DFT results

amorphous Al$_3$NO$_3$, Ag at an interstitial site, mean across sites by HSE06 (remark: this method missed its lab check in oxides; a learned potential made the glass) -> E$_{vert}$(0→+1) referenced to the valence band maximum 2.44 eV, unrelaxed charge transition level, energy below E$_{CBM}$, 0 → +1 in the 0 geometry 2.13 eV, E$_{vert}$(0→-1) referenced to the valence band maximum 4.74 eV, unrelaxed charge transition level, energy below E$_{CBM}$, 0 → -1 in the 0 geometry -0.04 eV, E$_{vert}$(-1→0) referenced to the valence band maximum 2.10 eV, unrelaxed charge transition level, energy below E$_{CBM}$, -1 → 0 in the -1 geometry 2.47 eV